DFT results

| compound | symmetry | method | result |
|---|---|---|---|
| C6H4AgN5 | P-1 | r²SCAN with spin–orbit coupling | magnitude of the valence-band spin splitting 0.00 meV; valence-band linear Rashba/Dresselhaus spin-splitting coefficient 0.00 eV Å; conduction-band spin splitting 0.00 meV; conduction band spin splitting parameter α<sub>c</sub> 0.00 eV Å |
| CsAlSi3O8 | P-1 | r²SCAN with spin–orbit coupling | magnitude of the valence-band spin splitting 0.00 meV; valence-band linear Rashba/Dresselhaus spin-splitting coefficient 0.00 eV Å; conduction-band spin splitting 0.00 meV; conduction band spin splitting parameter α<sub>c</sub> 0.00 eV Å |
| triclinic Bi<sub>6</sub>Ti<sub>3</sub>WO<sub>18</sub> | P1, #1 | r²SCAN with spin–orbit coupling | magnitude of the valence-band spin splitting 11 meV; conduction-band spin splitting 42 meV; conduction band spin splitting parameter α<sub>c</sub> 0.34 eV Å |
| Pd2Te3 | Cmcm | r²SCAN with spin–orbit coupling | magnitude of the valence-band spin splitting 0.00 meV; valence-band linear Rashba/Dresselhaus spin-splitting coefficient 0.00 eV Å; conduction-band spin splitting 0.00 meV; conduction band spin splitting parameter α<sub>c</sub> 0.00 eV Å |
| orthorhombic LaYO<sub>3</sub> (lanthanum yttrium oxide) | Ibca, #73 | r²SCAN with spin–orbit coupling | magnitude of the valence-band spin splitting 0.00 meV; valence-band linear Rashba/Dresselhaus spin-splitting coefficient 0.00 eV Å; conduction-band spin splitting 0.00 meV; conduction band spin splitting parameter α<sub>c</sub> 0.00 eV Å |
| antarcticite (CaCl<sub>2</sub>·6H<sub>2</sub>O) | - | r²SCAN with spin–orbit coupling | magnitude of the valence-band spin splitting 0.00 meV; conduction-band spin splitting 0.00 meV |
| triclinic CuScW<sub>2</sub>O<sub>8</sub> | P-1, #2 | r²SCAN with spin–orbit coupling | magnitude of the valence-band spin splitting 0.00 meV; valence-band linear Rashba/Dresselhaus spin-splitting coefficient 0.00 eV Å; conduction-band spin splitting 0.00 meV; conduction band spin splitting parameter α<sub>c</sub> 0.00 eV Å |
| tetragonal Nb<sub>2</sub>NiOsSn<sub>2</sub> | I-42d, #122 | r²SCAN with spin–orbit coupling | magnitude of the valence-band spin splitting 5 meV; valence-band linear Rashba/Dresselhaus spin-splitting coefficient 0.23 eV Å; conduction-band spin splitting 0.00 meV |
| monoclinic La<sub>4</sub>N<sub>2</sub>Te<sub>3</sub> | C2/m, #12 | r²SCAN with spin–orbit coupling | magnitude of the valence-band spin splitting 0.00 meV; valence-band linear Rashba/Dresselhaus spin-splitting coefficient 0.00 eV Å; conduction-band spin splitting 0.00 meV; conduction band spin splitting parameter α<sub>c</sub> 0.00 eV Å |
| tetragonal KPaO<sub>2</sub>Se | P4mm, #99 | r²SCAN with spin–orbit coupling | magnitude of the valence-band spin splitting 0.00 meV; conduction-band spin splitting 0.00 meV |
| monoclinic InGeF<sub>3</sub> | Cm, #8 | r²SCAN with spin–orbit coupling | magnitude of the valence-band spin splitting 0.00 meV; conduction-band spin splitting 0.00 meV; conduction band spin splitting parameter α<sub>c</sub> 0.09 eV Å |
| triclinic Ag<sub>10</sub>Ge<sub>4</sub>O<sub>13</sub> | P-1, #2 | r²SCAN with spin–orbit coupling | magnitude of the valence-band spin splitting 0.00 meV; valence-band linear Rashba/Dresselhaus spin-splitting coefficient 0.00 eV Å; conduction-band spin splitting 0.00 meV; conduction band spin splitting parameter α<sub>c</sub> 0.00 eV Å |
| Sr2V2O4(SeO3)3 | P21/c | r²SCAN with spin–orbit coupling | magnitude of the valence-band spin splitting 0.00 meV; valence-band linear Rashba/Dresselhaus spin-splitting coefficient 0.00 eV Å; conduction-band spin splitting 0.00 meV; conduction band spin splitting parameter α<sub>c</sub> 0.00 eV Å |
| monoclinic AlTeS<sub>3</sub> | P2<sub>1</sub>/c, #14 | r²SCAN with spin–orbit coupling | magnitude of the valence-band spin splitting 0.00 meV; valence-band linear Rashba/Dresselhaus spin-splitting coefficient 0.00 eV Å; conduction-band spin splitting 0.00 meV; conduction band spin splitting parameter α<sub>c</sub> 0.00 eV Å |
| triclinic C<sub>16</sub>H<sub>18</sub>Cl<sub>2</sub>N<sub>4</sub> | P-1, #2 | r²SCAN with spin–orbit coupling | magnitude of the valence-band spin splitting 0.00 meV; valence-band linear Rashba/Dresselhaus spin-splitting coefficient 0.00 eV Å; conduction-band spin splitting 0.00 meV; conduction band spin splitting parameter α<sub>c</sub> 0.00 eV Å |
| Rb2TlCaCl5 | P4/mmm | r²SCAN with spin–orbit coupling | magnitude of the valence-band spin splitting 0.00 meV; valence-band linear Rashba/Dresselhaus spin-splitting coefficient 0.00 eV Å; conduction-band spin splitting 0.00 meV; conduction band spin splitting parameter α<sub>c</sub> 0.00 eV Å |
| monoclinic V<sub>2</sub>CoIrGe<sub>2</sub> | Pm, #6 | r²SCAN with spin–orbit coupling | magnitude of the valence-band spin splitting 0.00 meV; conduction-band spin splitting 0.00 meV |
| cubic K<sub>6</sub>BaCl<sub>8</sub> | Fm-3m, #225 | r²SCAN with spin–orbit coupling | magnitude of the valence-band spin splitting 0.00 meV; valence-band linear Rashba/Dresselhaus spin-splitting coefficient 0.00 eV Å; conduction-band spin splitting 0.00 meV; conduction band spin splitting parameter α<sub>c</sub> 0.00 eV Å |
| trigonal BaZr(AsO<sub>4</sub>)<sub>2</sub> | P-3, #147 | r²SCAN with spin–orbit coupling | magnitude of the valence-band spin splitting 0.00 meV; valence-band linear Rashba/Dresselhaus spin-splitting coefficient 0.00 eV Å; conduction-band spin splitting 0.00 meV; conduction band spin splitting parameter α<sub>c</sub> 0.00 eV Å |
| cubic K<sub>2</sub>TlNpO<sub>6</sub> | Fm-3m, #225 | r²SCAN with spin–orbit coupling | magnitude of the valence-band spin splitting 0.00 meV; valence-band linear Rashba/Dresselhaus spin-splitting coefficient 0.00 eV Å; conduction-band spin splitting 0.00 meV; conduction band spin splitting parameter α<sub>c</sub> 0.00 eV Å |
| tetragonal Ac<sub>3</sub>Nb<sub>2</sub>N<sub>5</sub>S<sub>2</sub> | I4/mmm, #139 | r²SCAN with spin–orbit coupling | magnitude of the valence-band spin splitting 0.00 meV; valence-band linear Rashba/Dresselhaus spin-splitting coefficient 0.00 eV Å; conduction-band spin splitting 0.00 meV; conduction band spin splitting parameter α<sub>c</sub> 0.00 eV Å |
| C12H13N3O5 | P-1 | r²SCAN with spin–orbit coupling | magnitude of the valence-band spin splitting 0.00 meV; valence-band linear Rashba/Dresselhaus spin-splitting coefficient 0.00 eV Å; conduction-band spin splitting 0.00 meV; conduction band spin splitting parameter α<sub>c</sub> 0.00 eV Å |
| rhombohedral Cs<sub>3</sub>La<sub>3</sub>HfS<sub>8</sub> | R-3m, #166 | r²SCAN with spin–orbit coupling | magnitude of the valence-band spin splitting 0.00 meV; valence-band linear Rashba/Dresselhaus spin-splitting coefficient 0.00 eV Å; conduction-band spin splitting 0.00 meV; conduction band spin splitting parameter α<sub>c</sub> 0.00 eV Å |
| monoclinic C<sub>4</sub>H<sub>14</sub>N<sub>2</sub>O<sub>6</sub>P<sub>2</sub>Zn<sub>2</sub> | P2<sub>1</sub>/c, #14 | r²SCAN with spin–orbit coupling | magnitude of the valence-band spin splitting 0.00 meV; valence-band linear Rashba/Dresselhaus spin-splitting coefficient 0.00 eV Å; conduction-band spin splitting 0.00 meV; conduction band spin splitting parameter α<sub>c</sub> 0.00 eV Å |
| Ga(SH)S | Pna21 | r²SCAN with spin–orbit coupling | magnitude of the valence-band spin splitting 0.00 meV; conduction-band spin splitting 0.00 meV |
| monoclinic Rb<sub>2</sub>H<sub>2</sub>Se | C2/c, #15 | r²SCAN with spin–orbit coupling | magnitude of the valence-band spin splitting 0.00 meV; valence-band linear Rashba/Dresselhaus spin-splitting coefficient 0.00 eV Å; conduction-band spin splitting 0.00 meV; conduction band spin splitting parameter α<sub>c</sub> 0.00 eV Å |
| monoclinic C<sub>8</sub>H<sub>16</sub>N<sub>2</sub>O<sub>4</sub> | P2<sub>1</sub>/c, #14 | r²SCAN with spin–orbit coupling | magnitude of the valence-band spin splitting 0.00 meV; valence-band linear Rashba/Dresselhaus spin-splitting coefficient 0.00 eV Å; conduction-band spin splitting 0.00 meV; conduction band spin splitting parameter α<sub>c</sub> 0.00 eV Å |
| tetragonal BaSr<sub>2</sub>In<sub>2</sub>O<sub>6</sub> | I4mm, #107 | r²SCAN with spin–orbit coupling | magnitude of the valence-band spin splitting 0.00 meV; conduction-band spin splitting 0.00 meV |
| monoclinic NaLiInF<sub>5</sub> | C2/c, #15 | r²SCAN with spin–orbit coupling | magnitude of the valence-band spin splitting 0.00 meV; valence-band linear Rashba/Dresselhaus spin-splitting coefficient 0.00 eV Å; conduction-band spin splitting 0.00 meV; conduction band spin splitting parameter α<sub>c</sub> 0.00 eV Å |
| TlBi2ScO6 | R3 | r²SCAN with spin–orbit coupling | magnitude of the valence-band spin splitting 0.00 meV; conduction-band spin splitting 82 meV; conduction band spin splitting parameter α<sub>c</sub> 0.50 eV Å |
| orthorhombic RbTlCu<sub>2</sub>I<sub>4</sub> | I222, #23 | r²SCAN with spin–orbit coupling | magnitude of the valence-band spin splitting 130 meV; conduction-band spin splitting 260 meV; conduction band spin splitting parameter α<sub>c</sub> 1.3 eV Å |
| monoclinic C<sub>4</sub>H<sub>8</sub>ClN | P2<sub>1</sub>/c, #14 | r²SCAN with spin–orbit coupling | magnitude of the valence-band spin splitting 0.00 meV; valence-band linear Rashba/Dresselhaus spin-splitting coefficient 0.00 eV Å; conduction-band spin splitting 0.00 meV; conduction band spin splitting parameter α<sub>c</sub> 0.00 eV Å |